DFT results

tetragonal MgZnO2 (#122), point defect Ga_Zn, +0.75% (001) epitaxial strain, dopant fraction 1/8
functional: vdW-DF
remark: doubtful: it includes the strain energy of another functional's geometry
substitution energy: 0.8 eV

delafossite ScCuO2 (#166), point defect Ge_Cu, on 1 of 7 sublattice sites
functional: SevenNet-0+D3(BJ) (machine-learned potential)
substitution energy: -0.1 eV

tetragonal ZrNiSi (#129), point defect Al_Ni, on 1 of 8 sublattice sites
functional: HSE06 hybrid DFT
substitution energy: 0.3 eV

orthorhombic Zr4CoNi3 (#25), point defect W_Zr (next to 4 Co and 3 Ni), on 1 of 16 sublattice sites
functional: SOGGA
remark: doubtful: it includes the strain energy of another functional's geometry
substitution energy: 1.2 eV

trigonal Mn6CN2 (#162), point defect Cl_N, on 1 of 6 sublattice sites
functional: HSE06 hybrid DFT
remark: doubtful: it includes the strain energy of another functional's geometry
substitution energy: 0.2 eV

triclinic In2Ga5P6As (#1), point defect Al_In (next to 2 As and 2 P), on 1 of 4 sublattice sites
functional: HSE06 hybrid DFT
substitution energy: -0.8 eV

orthorhombic Sc3Se (#62), point defect In_Sc (14-fold site), on 1 of 24 sublattice sites
functional: rMS-RPBEl
remark: doubtful: it includes the strain energy of another functional's geometry
substitution energy: 0.0 eV

monoclinic Hf4NbS10 (#12), point defect Cl_S (site 3 of 5), on 1 of 30 sublattice sites
functional: DFT-LDA
remark: doubtful: it includes the strain energy of another functional's geometry
substitution energy: -0.4 eV

DyTl3 (Pm-3m), Cd substituting for Tl, 1 in 24
functional: HSE06 hybrid DFT
remark: doubtful: it includes the strain energy of another functional's geometry
substitution energy: -7.1 eV

Heusler MnCo2Ge, point defect Al_Mn, on 1 of 8 sublattice sites
functional: SevenNet-l3i5 (machine-learned potential)
substitution energy: -0.5 eV

CdHgS2 (P3m1), I substituting for S (next to 4 Cd), 1 in 16
functional: MACE-MPA-0 (machine-learned potential)
substitution energy: 0.5 eV

trigonal InGa5S6 (#156), point defect Al_In, on 1 of 4 sublattice sites
functional: MACE-MPA-0+D3(BJ) (machine-learned potential)
substitution energy: -0.9 eV

rhombohedral Al7P2AsSb4 (#160), point defect Sn_Sb (site 1 of 4), on 1 of 16 sublattice sites
functional: r2SCAN meta-GGA
substitution energy: 1.2 eV

tetragonal HfPd9Sn2 (#123), point defect Sb_Sn, on 1 of 4 sublattice sites
functional: r2SCAN meta-GGA
substitution energy: 0.6 eV

trigonal MgZn7S7Se (#156), point defect As_S (site 6 of 7), on 1 of 21 sublattice sites
functional: r2SCAN meta-GGA
substitution energy: 2.8 eV

La3Ga (P63/mmc), Si substituting for Ga, 1 in 6
functional: MACE-MPA-0 (machine-learned potential)
substitution energy: -0.1 eV

orthorhombic CaLaCuSSe2 (#63), point defect Bi_Ca, on 1 of 6 sublattice sites
functional: HSE06 hybrid DFT
remark: doubtful: it includes the strain energy of another functional's geometry
substitution energy: 5.0 eV

rhombohedral MgRh2BiO6 (#146), point defect N_O (3-fold site), on 1 of 24 sublattice sites
functional: DFT (PBEsol)
substitution energy: 2.8 eV

cubic YMnCo4 (#216), point defect Fe_Mn, on 1 of 4 sublattice sites
functional: MS0
remark: doubtful: it includes the strain energy of another functional's geometry
substitution energy: 0.2 eV

hexagonal Al2C (#194), point defect Hg_Al, on 1 of 36 sublattice sites
functional: DFT (PBEsol)
substitution energy: 2.1 eV

monoclinic AsS2 (#4), point defect Ir_As (site 3 of 4), on 1 of 8 sublattice sites
functional: DFT-LDA
remark: doubtful: it includes the strain energy of another functional's geometry
substitution energy: 0.1 eV

TaWS2Se2, Br substituting for Se (next to 1 Ta and 2 W) in a sheet, 1 in 12
functional: DFT (PBEsol)
substitution energy: -0.2 eV

trigonal VB2 (vanadium diboride) (#164), point defect Te_B, on 1 of 36 sublattice sites
functional: DFT-LDA
remark: doubtful: it includes the strain energy of another functional's geometry
substitution energy: 11.5 eV

rhombohedral Ca3Rh8In (#160), point defect Pt_Rh (site 2 of 4), on 1 of 32 sublattice sites
functional: HSE06 hybrid DFT
substitution energy: -0.9 eV